Simulation summary

PBEsol ΔSCF on r2SCAN+rVV10 geometries gives a Zr atom (in a molecule with no bond to the surface; bonded to 3 N and 5 C) of intact adsorbed ZrCp(NMe2)3 on a-SiO₂ (4.1 OH/nm²) (coverage 0.69 per nm²) (remark: its lab check passed, but had no case like this; one small patch, and a learned potential made the glass; the surface is metastable, as it has a lower form; its calibration, in a metal, may not carry over; at best metastable, as a reacted form is lower; less sure for a transition metal in a compound) a Zr 3d5/2 core-electron binding energy (CEBE) from the adsorbate-free substrate's vacuum level on a scale anchored to one measured line of 186.02 eV. r2SCAN + T-matrix and Boltzmann transport gives niobium replacing indium (NbIn) in ZnInGaO₄ (R3m, #160) (ordered model, charge +2, no free-carrier scattering, 1e20 defects/cm³) (remark: this method missed its lab check on dopants that give free carriers; the defect's scattering is probably a little low; the change in the bonds probably reaches beyond the atoms calculated; the real, disordered material conducts heat much less well) an average phonon-defect relaxation rate 1/τ at 0.5 THz, force-constant change only of 0.024 ns⁻¹, an average phonon-defect relaxation rate 1/τ at 1 THz, force-constant change only of 0.32 ns⁻¹, an average phonon-defect relaxation rate 1/τ at 1.5 THz, force-constant change only of 2.4 ns⁻¹, an average phonon-defect relaxation rate 1/τ at 2 THz, force-constant change only of 46 ns⁻¹, an average phonon-defect relaxation rate 1/τ at 3 THz, force-constant change only of 68 ns⁻¹ and an average phonon-defect relaxation rate 1/τ at 4 THz, force-constant change only of 74 ns⁻¹. HSE06 on r2SCAN+rVV10 geometries gives the polar o-phase of HfO₂ (Pca2₁) ((101) film at -3% biaxial strain, uniform polarization reversal through the tetragonal structure) (remark: not checked against measurements; the tetragonal structure is no minimum here, so the path may pass by others) an energy barrier for polarization reversal of 64.4 meV per formula unit. LAK + Landauer transport predicts that interstitial O at the asymmetric 53° grain boundary (12 -10 -2 3)/(-4 -6 10 13) in hcp Ru (site ranked 47 of 161 from the most stable by a learned potential, 0.77 solute atoms per nm²) (remark: the same calculation in r2SCAN missed its lab check on pure metals' clean boundaries) has a solute contribution to the specific grain boundary resistance of 0.050 fΩ m², a specific resistance of 0.846 fΩ m², an average electron reflection probability on incidence from the (12 -10 -2 3) grain of 53.8 %, an average electron reflection probability on incidence from the (-4 -6 10 13) grain of 60.8 % and a ballistic Landauer conductance per unit area of 0.6779 ×10¹⁵ S/m².